Computed values

an O vacancy near the interface of amorphous HfO2 on amorphous InGa3Zn2O8, 0.1 Å into the amorphous HfO2 from interface 2, at a site bonded to 2 Hf + 1 In + 1 Zn; HSE06 (remark: one site in one model); net spin moment (charge state 0) 0.00 μB; shortest distance across the vacancy, Zn-In (charge state 0) 2.63 Å